DFT results

## hydroxylated monoclinic HfO2(-111), with 2.3 terminal OH, 2.3 bridging OH and 2.3 H2O per nm², recoil ejection of OH from the surface, kick along the outward normal to the group OH as a whole, which has 1 O-Hf bond to the surface and whose O lies 0.56 Å below the highest atom, 1.31 nm² cell at 0 K
RPBE on r2SCAN geometries results
remark: not checked against measurements
neutral OH removal energy at frozen geometry: 5.56 eV

## clean Al(111) + 7.3 O/nm², recoil ejection of AlO from the surface, outward kick normal to the surface on all of AlO including shared ligands, 8 Al-Al, 1 Al-O, 2 O-Al bonds to the surface, Al 0.70 Å below the highest atom, A = 0.83 nm², T = 0 K
DFT (r2SCAN) results
remark: this method missed its lab check on differences between elements' cohesive energies
neutral AlO removal energy at frozen geometry: 8.11 eV

## Si(111) with an on-top H monolayer (one per top Si) plus an additional 1.7 HF per nm², recoil ejection of H from the surface, outermost H coordinated to 1 Si of the surface, kicked straight out along the normal, lateral cell area 1.15 nm², 0 K
r2SCAN+rVV10 on r2SCAN geometries results
remark: the same calculation in r2SCAN missed its lab check on differences between elements' cohesive energies
frozen-geometry removal energy E_rem of neutral H: 3.91 eV